We ran HSE06 on Ba on Ca's site in CaF2 in Fm-3m (remark: this charge state isn't settled) and found that its nearest-neighbor Ba-F distance (charge state +1) is 2.50 Å, its off-center displacement of Ba (charge state +1) is 0.06 Å, its nearest-neighbor Ba-F distance (charge state -1) is 2.55 Å and its off-center displacement of Ba (charge state -1) is 0.13 Å.